First-principles data

DFT (r2SCAN) predicts that orthorhombic beryllium silicon nitride (under an applied pressure of 5 GPa) has a longest distance from Be to its first shell of neighbours of 1.765 Å and a change in volume of -2.019 %. DFT (r2SCAN) gives BaCaBeSb2 in Cmc21 (at 0.5 GPa) a longest distance from Be to its first shell of neighbours of 2.688 Å and a change in volume of -1.213 %. hybrid DFT (HSE06) gives Be4Te3Se in Amm2, no. 38 (+1% biaxial strain parallel to (010)) a longest distance from Be to its first shell of neighbours of 2.512 Å and a strain normal to the (010) plane of -0.837 %. DFT (r2SCAN) predicts that Be4SO3 in Amm2 has a longest distance from Be to its first shell of neighbours of 1.794 Å. hybrid DFT (HSE06) predicts that BeHg3S2Se2 in Fmm2, no. 42 (+2% biaxial strain parallel to (001)) has a longest distance from Be to its first shell of neighbours of 2.293 Å and a strain normal to the (001) plane of -2.606 %. hybrid DFT (HSE06) predicts that MgBeSn2P2As2 in P1, no. 1 (+1% biaxial strain parallel to (001)) has a longest distance from Be to its first shell of neighbours of 2.321 Å and a strain normal to the (001) plane of -0.924 %. hybrid DFT (HSE06) gives BeCu2BrCl3 in Cm, no. 8 (-1.6% biaxial strain parallel to (010)) a longest distance from Be to its first shell of neighbours of 2.198 Å and a strain normal to the (010) plane of 1.537 %. DFT (r2SCAN) predicts that BeCdGeS3O in P1, no. 1 (+1% biaxial strain parallel to (010)) has a longest distance from Be to its first shell of neighbours of 1.577 Å and a strain normal to the (010) plane of -0.782 %. DFT (r2SCAN) gives CdBeSSe in Pmn21 (+0.8% biaxial strain in the (001) plane) a longest distance from Be to its first shell of neighbours of 2.329 Å and a strain normal to the (001) plane of -0.564 %.